First-principles data

When orthorhombic NbFeSi [Pnma] is calculated with r²SCAN, the density is 7.06 g/cc, the decomposition energy ΔEd (compound minus competing phases) is -54 meV per atom, the cohesive energy Ec is 5.82 eV/atom and the Fermi-level density of states is 0.59 per eV per atom. We ran r2SCAN+rVV10 on orthorhombic InNbO3 [Pca21] and found that its density is 5.95 g/cc, its decomposition energy ΔEd (compound minus competing phases) is 28 meV per atom and its cohesive energy Ec is 5.96 eV/atom. When triclinic Co3O2(TeO3) [P-1] is calculated with r2SCAN+U+rVV10, the density is 6.14 g/cc and the decomposition energy ΔEd (compound minus competing phases) is 92 meV per atom. When HfNbSi2 [Pmmn] is calculated with r²SCAN, the density is 8.45 g/cc, the decomposition energy ΔEd (compound minus competing phases) is 88 meV per atom, the cohesive energy Ec is 6.24 eV/atom and the Fermi-level density of states is 0.45 per eV per atom. We ran r2SCAN+U on rhombohedral CaTiF4 [R-3m] and found that its density is 3.66 g/cc and its decomposition energy ΔEd (compound minus competing phases) is 11 meV per atom. We ran r2SCAN+rVV10 on YC [Pna21] and found that its density is 4.97 g/cc, its decomposition energy ΔEd (compound minus competing phases) is 84 meV per atom, its cohesive energy Ec is 6.42 eV/atom and its Fermi-level density of states is 0.33 per eV per atom. We ran r²SCAN on In4B [P2/m] and found that its density is 6.79 g/cc, its cohesive energy Ec is 3.10 eV/atom and its Fermi-level density of states is 0.36 per eV per atom. When MgSb2O6 (bystromite, P42/mnm) is measured, the density is 5.7 g/cm³. We ran r2SCAN+rVV10 on orthorhombic magnesium antimonate (MgSb2O6) [Pbcn] and found that its density is 6.13 g/cc and its cohesive energy Ec is 4.73 eV/atom. When MnFe2In3O9 [Cmcm] is calculated with r2SCAN+U, the density is 6.16 g/cc and the decomposition energy ΔEd (compound minus competing phases) is 3 meV per atom. We ran r²SCAN on In3C2 [Pmmm] and found that its density is 6.25 g/cc, its cohesive energy Ec is 4.38 eV/atom and its Fermi-level density of states is 0.304 per eV per atom. When Zn2MnSnO6 [R3] is calculated with r2SCAN+U+rVV10, the density is 6.36 g/cc and the decomposition energy ΔEd (compound minus competing phases) is 56 meV per atom. Experiment gives ScMnSi (P-62m) a density of 4.44 g/cm³ (Fe2P type, X-ray density, X-ray diffraction). We ran r²SCAN on hexagonal ScMnSi [P-62m] and found that its density is 4.30 g/cc, its decomposition energy ΔEd (compound minus competing phases) is 8 meV per atom, its cohesive energy Ec is 4.65 eV/atom and its Fermi-level density of states is 0.56 per eV per atom. We ran r²SCAN on MoCu3 [Pbcm] and found that its density is 9.41 g/cc, its decomposition energy ΔEd (compound minus competing phases) is 54 meV per atom, its cohesive energy Ec is 4.27 eV/atom and its Fermi-level density of states is 0.43 per eV per atom. When cubic ScPtAs [F-43m] is calculated with r²SCAN, the density is 9.08 g/cc, the decomposition energy ΔEd (compound minus competing phases) is 16 meV per atom, the cohesive energy Ec is 5.45 eV/atom and the Fermi-level density of states is 0.00 per eV per atom. We ran r²SCAN on MoNiIrSi2 [P21/m] and found that its density is 10.13 g/cc, its decomposition energy ΔEd (compound minus competing phases) is 58 meV per atom, its cohesive energy Ec is 5.89 eV/atom and its Fermi-level density of states is 0.45 per eV per atom. As measured, Sm2O3 (C2/m) has a density of 7.43 g/cm³ (monoclinic). When monoclinic samarium oxide (Sm2O3) [C2/m] is calculated with r2SCANh, the density is 7.78 g/cc and the decomposition energy ΔEd (compound minus competing phases) is 15 meV per atom.